1. Ni3Au3Sn2 (R-3m), +2% biaxial strain in the (10-10) plane: r²SCAN volume per atom 16.4 Å3/atom
2. GeSi2O6 (C222), at 12 GPa: r2SCANh calculated minimum direct band gap 6.113 eV